Computed values

r²SCAN-D4//ωB97X-D3(BJ) predicts that the gas-phase dissociative electron attachment e⁻ + GeCl2(NEtMe) → GeCl(NEtMe) + Cl⁻ (remark: not checked against measurements) has a thermochemical threshold at 0 K of -1.36 eV.
r2SCAN predicts that oxygen-site nitrogen paired with an indium-site vacancy (NO–VIn) in bixbyite In2O3 (charge +2, C1 symmetry, local vibrational mode: the 2nd highest of 3 found about its light atoms, an asymmetric O-N-O stretch) (remark: its lab check passed, but had no case like this; the defect has a further local mode, which wasn't calculated) has a Δω_harm (¹⁴N → ¹⁵N at the defect N) of -26.0 cm-1 and a harmonic wavenumber shift Δν for ¹⁸O-for-¹⁶O substitution at one oxygen atom 1.27 Å from the defect's nitrogen of -19.2 cm-1.
ωB97M-V/SMD//B3LYP-D4 with no outer waters gives the aqueous conversion of [Hf(HO2)2(O2)(OH)2]²⁻ (distorted pentagonal bipyramidal, singlet, ligand bound by 4 O and 1 OH, protonated at O and coordinated O) to [Hf(HO2)3(OH)3]²⁻ (pentagonal bipyramidal, singlet, ligand bound by 3 O and 1 OH, protonated at O ×2 and coordinated O) (balanced by liquid water; ligand, in any protonation state: peroxide) (remark: not checked against measurements) a standard Gibbs free energy change at 25 °C of 13.5 kJ/mol.
LAK on r²SCAN geometries gives an H atom (neighbours In at 2.28 Å (which has 5 O); nearest O at 1.90 and 2.48 Å) with the most spin in its sphere at an O vacancy holding two H (charge +1; as two H on metals; the missing O was bonded to 2 In and 1 Ga; nearest metals Ga at 1.7 Å, In at 2.0 Å, In at 2.4 Å, Ga at 3.3 Å and Zn at 3.9 Å) in reduced-density amorphous InGaZnO4 (ρ = 4.75 g cm⁻³) (remark: a learned potential made the glass; the structure isn't a minimum in HSE06; this form is never the stable one in HSE06) a s-like net spin within the atom's PAW radius of 0.283 electrons.
scalar-relativistic LDA predicts that an isolated Li⁰–Hg⁰ atom pair (lowest electronic state found, relative to the separate atoms) (remark: not checked against measurements) has an interaction potential at an internuclear distance of 0.125 Å of 9860.5 eV, an interaction potential at an internuclear distance of 0.15 Å of 6997.8 eV, an interaction potential at an internuclear distance of 0.2 Å of 3878.7 eV, an interaction potential at an internuclear distance of 0.25 Å of 2388.4 eV, an interaction potential at an internuclear distance of 0.3 Å of 1578.2 eV and an interaction potential at an internuclear distance of 0.35 Å of 1084.0 eV.
PBE0-D3(BJ)//ωB97X-D3(BJ) predicts that dissociative electron ionisation of an isolated RuFCl2 molecule giving neutral RuFCl, Cl⁺ and 2 outgoing electrons (remark: not checked against measurements) has a thermochemical threshold at 0 K of 15.43 eV.
optB88-vdW//rev-vdW-DF2 gives the reaction Sc(CH3C(CH2)CH3)Cp2* → ScCp2* + CH3C(CH2)CH3* on Al/Sc-terminated Al3Sc(111) (remark: this method puts whole depositions too far uphill) an energy of reaction with all species adsorbed separately of -0.54 eV.
ωB97M-V//ωB97X-D3(BJ) gives the gas-phase dissociation EtCpH⁺ → C5H5 (SMILES [C]1=CC=CC1) + C2H5⁺ (parent molecule: 1-ethylcyclopentadiene) (remark: not checked against measurements) a D(0 K) of 4.77 eV.
r2SCAN gives a stack of amorphous HfO2 on amorphous SiO2 (interface 2) (remark: one small model of the interface; the same calculation in HSE06 missed its lab check) a height of the valence band edge of amorphous HfO2 above that of amorphous SiO2 of 0.39 eV and a conduction band offset (CBO) of amorphous SiO2 relative to amorphous HfO2, positive if the SiO2 CBM is higher of 1.53 eV.
HSE06 gives a vacancy of B in free-standing monolayer h-BN (remark: such values missed their lab check) a trap level Et − Ev (0/−) of 2.25 eV, a Fermi-level position of the 0/-1 charge-state transition, with the vacuum level as zero of -4.32 eV, a trap level Et − Ev (−/2−) of 6.09 eV and a Fermi-level position of the -1/-2 charge-state transition, with the vacuum level as zero of -0.48 eV.
r²SCAN+rVV10 gives one Al atom on free-standing graphene with a six-atom hole (one ring) whose 6 rim atoms each carry one H (where it lands) (remark: this method missed its lab check) a distance of the atom from the monolayer mid-plane of 1.83 Å.
harmonic transition-state theory on RPBE//rev-vdW-DF2 predicts that the elementary step Rh(CH3)(CO)2* + H* → Rh(CO)2* + CH4* on Rh(211) has a log10 k_fwd (s⁻¹ per site, unit coverages) at 200 °C of 6.9, a log10 k_fwd (s⁻¹ per site, unit coverages) at 300 °C of 8.0, a log10 k_fwd (s⁻¹ per site, unit coverages) at 400 °C of 8.8 and a log10 of the reverse reaction rate per site in s⁻¹ at unit coverages and 300 °C of 4.8.
HSE06 gives silicon-site erbium (ErSi) in orthorhombic N2OSi2 (space group Cmc21, #36) (with the pure elements as reservoirs) (remark: the guest's 4f shell is frozen; not checked against measurements) a formation energy for EF in the middle of the band gap of 1.38 eV, an equilibrium charge state for a mid-gap Fermi level of -1 e, a defect formation energy ΔHD,q (q = +3, EF = EV) of 1.85 eV, a defect formation energy ΔHD,q (q = 0, EF = EV) of 3.72 eV and a defect formation energy ΔHD,q (q = -1, EF = EV) of 4.68 eV.
r²SCAN+rVV10 predicts that wurtzite AlN with Mg on 25% of the cation sites and Mo on 8.33% of the cation sites (stress-free, one quasi-random Al32Mg12Mo4N48 cell) (remark: the same calculation in HSE06 missed its lab check) has a calculated energy gap (counting any defect levels) of 0.27 eV.
PBEsol ΔSCF on r²SCAN+rVV10 geometries gives a C atom (in a molecule with no bond to the surface; bonded to O and Ru; C-O 1.17 Å, C-Ru 1.86 Å) of intact adsorbed tricarbonyl(1,3-cyclohexadiene)ruthenium on amorphous SiO2 with a surface OH density of 4.1 nm⁻² (coverage 0.69 per nm²) (remark: not checked against measurements; one small patch, and a learned potential made the glass; the surface is metastable, as it has a lower form) a core-level C 1s binding-energy shift (relative to C bonded to O and Ru in gaseous Ru(chd)(CO)3) of -0.33 eV.
PBE0-D3(BJ) gives gaseous WF2(OH)4 a permanent dipole moment of 0.89 D, an energy of the highest occupied molecular orbital of -9.43 eV, a calculated E_gap (HOMO-LUMO) of 6.56 eV, an E_ZPVE of 157.1 kJ/mol, a standard-state entropy at 298 K of 409 J/(mol K) and a harmonic wavenumber of the most intense infrared absorption of 3893 cm-1.
rev-vdW-DF2 gives SiClN(CH3)2 adsorbed on Si-terminated MnP-type RhSi(011) (axes b < a < c) a Bader net charge Q_ads of 0.17 e, a Δφ on adsorption at 1.58 nm² per adsorbate of -0.51 eV and an ω_max of the adsorbate (harmonic) of 3028 cm-1.
ωB97M-V/SMD//B3LYP-D4 gives the aqueous cleavage of the Si-N bond of Si(SiH3)(NH2)2-NHSiH3 (a cluster model of silicon-rich nitride) by acid hydrolysis with H3O⁺ (3 further explicit waters, etchant at 1 mol/L, associative path) (remark: this method missed its lab check; the change with temperature is unreliable; probably overstates the barrier, as another protonated group would leave first; ωB97M-V's Si-N barriers are far below those from measured etch rates) an activation free energy at 80 °C (largest rise from the reactants or any earlier minimum, on or off the pathway) of 67.6 kJ/mol, a common logarithm of the transition-state theory (TST) rate per bond per second in 1 molar etchant at 80 °C of 2.9, an activation free energy at 160 °C (largest rise from the reactants or any earlier minimum, on or off the pathway) of 70.3 kJ/mol and a common logarithm of the transition-state theory (TST) rate per bond per second in 1 molar etchant at 160 °C of 4.5.
rev-vdW-DF2//r²SCAN+rVV10 predicts that the reaction O-H* + Hf(NMe2)4 → O-Hf(NMe2)3* + HNMe2 (Hf(NMe2)4 = tetrakis(dimethylamido)hafnium) at a full inhibitor layer of butylphosphonic acid (bound by BuPO3H2 + OH* → PC4H10O3* + H2O; 4.7 per nm²), less one molecule per cell, on OH-terminated amorphous Ta2O5 (4.7 OH nm⁻²) (1.27 nm² cell) (remark: not checked against measurements; a lower path may exist; from a constrained structure, not a true saddle; one patch of a glass that a learned potential made; the reference layer relaxed to a lower form; the slab has a lower form) has a transition-state energy relative to the separated reactants of 4.56 eV and an activation barrier from the adsorbed state of 5.28 eV.
B2GP-PLYP-D3(BJ)//ωB97X-D3(BJ) gives the dissociation of an isolated MgCl(NH2) molecule into Mg(NH2) and Cl⁻ upon capture of a free electron (remark: not checked against measurements) a thermochemical threshold at 0 K of 1.28 eV.
rev-vdW-DF2 on r²SCAN+rVV10 geometries predicts that one zinc atom on an unsupported 1H-WS2 monolayer with a pair of sulfur vacancies stacked directly above one another in the two faces (remark: the same calculation in r2SCAN+rVV10 missed its lab check) has a binding energy at the most stable site, relative to the free atom (positive = bound) of 0.20 eV, a transition-state energy for penetration relative to the free atom of 3.70 eV, an energy relative to an adatom on the pristine sheet at its deepest site of -0.06 eV and a ΔETS for passing through the sheet (ref. adatom on pristine sheet) of 3.84 eV.
r2SCAN predicts that cubic Cu (space group Fm-3m, #225) (in uniaxial strain normal to (111), lateral lattice held) has a volume strain εV in tension at ε = 1.2% of 1.2 %, a volume strain εV in tension at ε = 3% of 3.0 %, a volume strain εV in tension at ε = 6% of 6.0 %, a volume strain εV in tension at ε = 9% of 9.0 %, a volume strain εV in tension at ε = 12% of 12.0 % and a volume strain εV in tension at ε = 15% of 15.0 %.
HSE06 ΔSCF on r²SCAN+rVV10 geometries predicts that a B atom (bonded to 3 Cl, and to O of the surface) of intact adsorbed BCl3 on amorphous Al2O3 surface with F at an areal density of 7.2 atoms/nm² (coverage 0.90 per nm²) (remark: its lab check passed, but had no case like this; one small patch, and a learned potential made the glass; the surface is metastable, as it has a lower form; partly dissociated, with a bond stretched by over 18%; at best metastable, as a reacted form is lower; a bond of the surface opens) has a B 1s core-electron binding energy (CEBE) from the adsorbate-free substrate's vacuum level on a scale anchored to one measured line of 199.44 eV.
optB88-vdW//rev-vdW-DF2 gives the reaction Ta(CH3)2* + H* → Ta(CH3)* + CH4* on Al-terminated Al3Ta(110) (remark: this method puts whole depositions too far uphill) an energy of reaction with all species adsorbed separately of 0.00 eV.
harmonic transition-state theory on r²SCAN+rVV10//rev-vdW-DF2 predicts that the reaction Ru(EtCp)(dmpd)* + O* → Ru(CH3C(CH2)CC(CH2)CH3)(EtCp)* + OH* on Ru(10-11) (dmpd: 2,4-dimethylpentadienyl) (remark: the same calculation in rev-vdW-DF2 missed its lab check on barriers) has a log10 k_fwd (s⁻¹ per site, unit coverages) at 200 °C of -4.3, a log10 k_fwd (s⁻¹ per site, unit coverages) at 300 °C of -1.2, a log10 k_fwd (s⁻¹ per site, unit coverages) at 400 °C of 1.0 and a log10 of the reverse reaction rate per site in s⁻¹ at unit coverages and 300 °C of -25.7.
ωB97M-V//r²SCAN+rVV10 gives the reaction O-H* + AlEt3 → O-AlEt2* + C2H6 (first ligand exchange) on amorphous HfO2 with a surface OH concentration of 6.7 per nm² (1.19 nm² cell) (remark: r2SCAN+rVV10 missed its lab check on barriers; one patch of a glass that a learned potential made) an activation energy from the adsorbed state of 0.67 eV, a transition-state energy relative to the separated reactants of -1.33 eV and a ΔE‡_rev (adsorbed products) of 2.24 eV.
HSE06 on r²SCAN geometries gives an H atom (neighbours Ga at 1.72 Å (which has 3 O), Zn at 1.77 Å (3 O); nearest O at 2.84 and 2.98 Å) at an O vacancy holding one H (charge +1; as H on metal; the missing O was bonded to 2 Ga and 1 Zn; nearest metals Ga at 1.9 Å, Zn at 1.9 Å, Ga at 2.4 Å, Ga at 3.7 Å and Zn at 3.9 Å) in amorphous mixed oxide of indium, gallium and zinc in the atomic proportions 1:3:2 (remark: such values missed their lab check, which had only other elements; a learned potential made the glass) a quadrupolar coupling C_Q(²H) of 0.064 MHz and a quadrupole asymmetry parameter η of 0.33.
ωB97M-V//ωB97X-D3(BJ) gives the gas-phase dipolar dissociation e⁻ + Cr(PF3) → Cr⁺ + PF3⁻ + e⁻ (remark: not checked against measurements) a thermochemical threshold at 0 K of 7.11 eV.
ωB97X-D3(BJ) gives the pre-reactive complex in the gas-phase insertion reaction of NbBr5 with SiF2 to give Nb(SiBrF2)Br4 (singlet) a d(Nb–Br) for the bond broken by the reaction of 2.61 Å, a Nb-Br Mayer bond order (bond broken by the reaction) of 0.79, a r(Nb–Si) for the bond made in the reaction of 3.42 Å, a Mayer bond order (MBO) of the Nb–Si bond created during the reaction of 0.06, a r(Si–Br) for the bond made in the reaction of 2.65 Å and a Mayer bond order (MBO) of the Si–Br bond created during the reaction of 0.46.
PBEsol ΔSCF on r²SCAN+rVV10 geometries predicts that a C atom (in CH3O2S; bonded to 3 H and S) of reacted MeSO3H (split into CH3O2S (on Co) and OH (on Co)) on clean (0001) surface of cobalt (coverage 1.19 per nm²) (remark: not checked against measurements; other products may be lower) has a core-level C 1s binding-energy shift (relative to C bonded to 3 H and S in gaseous MeSO3H, after adding the adsorbate-free surface's work function) of -1.86 eV.
ωB97M-V/C-PCM//B3LYP-D4 gives the aqueous cleavage of the Ti-N bond of Ti(OH)3-NHTi(OH)3 (a cluster model of the oxidised surface of a nitride of Ti) by two HF (3 further explicit waters, etchant at 1 mol/L, its parts already together, a path on which the metal first binds the new group) (remark: this method missed its lab check; rough, as its top isn't a saddle; the metal has fewer neighbors than in many solids, so may react far more easily than its film; the metal may hold too few waters; ωB97M-V's barriers on metals are below measured ones; forms with a further bridge, which can be much lower, were left out) a maximum Gibbs energy rise from the reactants or any minimum to a later transition state at 25 °C of 38.8 kJ/mol and a lg(k/s⁻¹) per bond from Eyring theory at 25 °C and c(preassociated etchant) = 1 mol/L of 6.0.
DD-PBE0 on HSE06 geometries predicts that a zinc-site vacancy paired with hydrogen in an interstitial position (V_{Zn}–H_{i}) in OZn (charge +1, spin 1, about Cs symmetry, nucleus: Zn with 4 O at 1.94 to 2.02 Å, 2.02 Å from the atom with the most spin, mean of 2 alike) has an eQV_zz/h (⁶⁷Zn) of 18.7 MHz and a Voronoi spin population of the atom of 0.010 electrons.